Simulation summary

- bond scission of adsorbed HCHO that gives HCO* and H* on iridium (211): RPBE//rev-vdW-DF2 (remark: not checked against measurements) ΔE of reaction with adsorbates at infinite separation -0.64 eV
- wurtzite AlN, Al-site Sn, defects of charge -1 at 1×10²⁰ cm⁻³, no scattering by free electrons or holes, mean over crystal directions: HSE06 (partly with r2SCAN force constants) + T-matrix and Boltzmann transport (remark: the same calculation in r2SCAN missed its lab check on dopants that give free carriers; the defect's scattering is probably a little low) lattice thermal conductivity reduction at 300 K 72 %, 300 K thermal resistivity rise due to defects 7.6 m K/kW
- the hcp Ru(10-10) / 15.6 O atoms per nm² / hcp Ru(10-10) junction, listed from the bottom up, close-packed rows parallel: r²SCAN (remark: an idealized interface) mean Bader net charge q of the O atoms in the interfacial layer -0.95 e, nearest-neighbour O–Ru spacing (minimum) 2.02 Å
- antipolar orthorhombic (Pbca) Hf0.5Zr0.5O2 with La on 6.25% of the cation sites, Y on 6.25% of the cation sites and compensating vacancies on 3.12% of the O sites, stress-free, one quasi-random Hf14Zr14La2Y2O62 cell: LDA (remark: not checked against measurements) pseudocubic short-axis length 5.025 Å, intermediate-length cell edge in the pseudocubic setting 5.096 Å, pseudocubic long-axis length 5.218 Å
- Si (Fd-3m) doped with 0.781 at.% substitutional Ga (3.9×10²⁰ cm⁻³), periodically repeated neutral dopants, lattice constants fixed at the undoped r2SCAN values, no SOC: r²SCAN (remark: not checked against measurements) impurity scattering potential for holes (rms matrix element times cell volume) at q = 0.50 Å⁻¹ and 0.23 eV from the valence band edge 51 eV Å³
- m-ZrO2, H in an interstitial position paired with a vacant O site, charge 0, at a 3-fold site of O, C1 symmetry, atom: the defect's H, with 3 Zr and 2 O as neighbours: r²SCAN (remark: the H fills the vacancy) single-atom spring constant k_max along the stiffest direction with all other atoms clamped 7.03 eV/Å², self-force constant along the middle principal axis with the rest of the lattice frozen 4.38 eV/Å², minimum principal value of the onsite force-constant tensor Φ_ii (all other atoms clamped) 1.33 eV/Å², harmonic zero-point energy difference (H minus D) 55 meV
- trigonal YOF, Si in an interstitial position: DD-RSH-CAM (remark: this charge state isn't settled) d_NN(Si–O) at q = +2 1.68 Å, d_NN(Si–O) at q = -2 1.75 Å, d_NN(Si–O) at q = -3 1.75 Å
- tetragonal (P42/nmc) Hf0.5Zr0.5O2:Y with Y at a cation-site fraction of 6.25% and compensating V_O at an O-site fraction of 1.56%, lattice-matched to the polar phase's (001) plane under -2% biaxial strain, own minimum-energy orientation, cation disorder from a single Hf15Zr15Y2O63 SQS: r2SCAN+rVV10 Y effective coordination number 7.8, mean Y bond length 2.303 Å, Hf effective coordination number 6.6, mean Hf bond length 2.126 Å, Zr effective coordination number 7.0, mean Zr bond length 2.155 Å
- amorphous SiO2 with 4.1 OH per nm², reaction OH* + BuNH2 → C4H10N* + H2O (BuNH2 = butylamine), 1.45 nm² cell, gas at 10 Pa: transition-state theory on r2SCAN+rVV10 (remark: this method missed its lab check on sticking probabilities; a lower path may exist; one patch of a glass that a learned potential made; the slab has a lower form) log10(net TOF / s⁻¹) at 150 °C, without competing reactions -6.9, log10(net TOF / s⁻¹) at 250 °C, without competing reactions -5.0, log10(net TOF / s⁻¹) at 350 °C, without competing reactions -4.4, log10(net TOF / s⁻¹) at 450 °C, without competing reactions -4.0
- Al3Sc (space group Pm-3m), P hopping between interstitial positions, P2 pressure of 1 bar, dilute limit assumed, compound phases excluded: PBEsol + harmonic transition-state theory on rescaled r2SCAN geometries and vibrations (remark: not checked against measurements) log10 permeability in atoms/(m·s) at 100 °C -15.2, log10 permeability in atoms/(m·s) at 400 °C -0.5, log10 permeability in atoms/(m·s) at 800 °C 6.4
- 3C-SiC (space group F-43m), La hopping between interstitial positions, path: the lowest for long-range travel, charge +3: r²SCAN (remark: not checked against measurements) activation barrier for hopping 3.17 eV, pressure derivative of the migration barrier, dE_m/dP 0.7 Å³, rate of change of the diffusion barrier with equibiaxial tensile strain in the (001) plane, lowest value over orientations -103 meV/%, maximum ∂E_m/∂ε_biax over orientations, (001) plane, tensile strain positive 167 meV/%, lowest (signed) strain coefficient of the migration energy among orientations, under uniaxial tension along [110] -55 meV/%, maximum strain derivative of the migration barrier over orientations, uniaxial stress along [110] (tensile strain positive) 207 meV/%
- CH3NCH2* on Al-terminated Al3Ta(110): detailed balance with unit sticking on rev-vdW-DF2 (remark: this method missed its lab check on binding energies) log₁₀ of the desorption rate coefficient in s⁻¹ at 200 °C 1.8, log₁₀ of the desorption rate coefficient in s⁻¹ at 300 °C 4.6, log₁₀ of the desorption rate coefficient in s⁻¹ at 400 °C 6.5